| crystal | space group | system | expt. | method | remark | result |
|---|---|---|---|---|---|---|
| trigonal S | P3$_{2}$ | - | S (orthorhombic, Fddd): band gap 2.6 eV | r2SCAN+D3(BJ) | - | computed widest gap near the Fermi level 2.179 eV; computed gap between filled and empty levels 2.179 eV |
| trigonal GaTl$_{2}$LiF$_{6}$ | P-3m1 | - | - | HSE06 | - | lattice constant a 6.036 Å; lattice constant c 5.084 Å |
| tetragonal Rh$_{2}$LaP$_{2}$ | P4/nmm | (100) slab, film 6.2 angstroms in thickness | - | r²SCAN | - | mean distance to the nearest neighbour 2.467 Å; distance between the film's outermost nuclei 4.563 Å; shortest distance between two atoms 2.278 Å |
| monoclinic Ba$_{6}$NO$_{3}$F$_{2}$ | C2/m | K at the Ba position (site 2 of 2), site fraction 1/18 | - | r2SCAN+SOC | - | density of states within about 0.4 eV of the Fermi level 0.161 states/eV per atom |
| hexagonal Mo$_{3}$CsTe$_{3}$ | P6$_{3}$/m | - | - | SevenNet-l3i5+D3(BJ) (machine-learned potential) | - | bulk modulus 27 GPa |
| tetragonal GaNaGeO$_{4}$ | I-4 | N at the O position, site fraction 1/20 | - | RS-DDH | - | computed widest gap near the Fermi level 5.302 eV; computed gap between filled and empty levels 5.302 eV; net spin moment of the cell 1 μB; largest spin moment on one atom 0.611 μB |
| CdZnSe2 | Pmn21 | neutral Cd vacancy, 32-atom cell | - | LDA | doubtful: the moment doesn't fit the electron count, so bands are partly filled on this k-mesh | net spin moment of the cell 0.650 μB; largest spin moment on one atom 0.099 μB |
| tetragonal Fe$_{2}$La$_{3}$B$_{2}$N$_{3}$ | I4/mmm | - | - | OFR2 | doubtful: it includes the strain energy of another functional's geometry | formation energy -1.09 eV per atom |
| monoclinic Pt$_{3}$PdP$_{2}$Te$_{6}$ | C2/m | - | - | r²SCAN | - | computed band gap 0.00 eV |
| monoclinic Mo$_{6}$TaTi$_{2}$ | C2/m | - | - | GGA-PBEsol | - | bulk modulus 227 GPa |
| monoclinic InCd$_{2}$NaS$_{4}$ | Cm | - | - | GGA-PBEsol | - | volume 25.5 Å³ per atom |
| hexagonal Zn$_{6}$HfSc$_{2}$ | P6/mmm | neutral Sc on the Zn site, 27 atoms per supercell, pure elements as reference | - | r2SCAN+SOC | - | formation energy 1.37 eV |